DFT results

Formula & System & Theory & Remark & s-projected atomic spin population (PAW sphere) [electrons] & l = 1 projected spin population in the atom's PAW augmentation sphere [electrons] & l = 2 spin population in the atom's PAW augmentation sphere [electrons] \\
\hline
low-density a-InGaZnO$_4$ model with ρ = 4.75 g·cm⁻³ & Zn atom (neighbours O at 1.92, 1.97 and 2.01 Å; nearest metal In at 2.77 Å; 5.1 Å from the defect) at an O vacancy (charge +1; the missing O was bonded to 2 In, 1 Ga and 1 Zn; nearest metals Ga at 1.9 Å, Zn at 2.4 Å, In at 2.7 Å, In at 2.8 Å and Zn at 3.4 Å) & LAK on r2SCAN geometries & a learned potential made the glass; this form is never the stable one in HSE06 & 0.057 & 0.059 & 0.006 \\